Computed values

BiMgO3 (space group R3) by r2SCANh => volume 12.5 Å³ per atom
CsCdIBr2 (space group P4/mmm) by DFT-r2SCAN => volume 36.9 Å³ per atom